We ran AM05 on CrPt4AuP [P4/mmm] and found that its density of states within about 0.2 eV of the Fermi energy is 0.742 states/eV per atom, its spin polarisation near the Fermi level is 65.48 % and its maximum local spin moment is 3.240 μB. When PdSe [R-3m] (on the lattice of PtSe) is calculated with hybrid DFT (HSE06), the density of states within about 0.2 eV of the Fermi energy is 0.435 states/eV per atom and the Fermi-surface average of v_F is 7.825 10⁵ m/s. When Zn3Hg2SSe4 [R3m, #160] is calculated with hybrid DFT (HSE06), the formation energy is -0.62 eV atom⁻¹. When rhombohedral Bi [R-3m] (+2% biaxial strain in the (10-10) plane, other dimensions held) is calculated with r²SCAN+D3(BJ), the density of states within about 0.2 eV of the Fermi energy is 0.082 states/eV per atom.